Tl5BiF8 (space group R-3m) / HSE06 / calculated band gap: 4.4 eV
Ga9Ni2Sc3 (space group #71) / r2SCAN / wavelength (dip in reflectance): 410 nm / reflectance (dip in reflectance): 52 %
Ag2P2O7 (space group #15) / r2SCAN / bulk modulus: 42 GPa
V3S (space group #133) / r2SCAN / interband ε2 (0.5 eV): 110 / interband ε2 (0.75 eV): 76 / interband ε2 (1 eV): 53 / interband ε2 (1.25 eV): 42 / interband ε2 (1.5 eV): 36 / interband ε2 (2 eV): 30